model SiOCH: methylated a-SiO2, 2.8 Si-CH3 nm⁻², 1.4 OH nm⁻², Co(CO)3(NO) adsorbed, 1.45 nm² supercell, gas pressure 10 Pa
functional: transition-state theory on optB88-vdW//r2SCAN+rVV10
remark: not checked against measurements; one patch of a glass that a learned potential made; the slab may have a lower form
log₁₀ of the equilibrium fractional surface coverage of the undissociated molecule at 250 °C, reactions excluded: -7.6